Simulation summary

At the r²SCAN+rVV10//rev-vdW-DF2 level, N₂H₄* → NH₂NH* + H* on Mo(110) precovered with 4.5 N(CH₃)₂/nm² (1.12 nm² cell) (remark: the same calculation in rev-vdW-DF2 missed its lab check on clean surfaces' barriers; the layer rearranges into a higher form than its reference, and a lower one may exist; any barrier to entering the layer is left out) shows an energy of the transition state relative to the gas-phase reactant of -0.34 eV.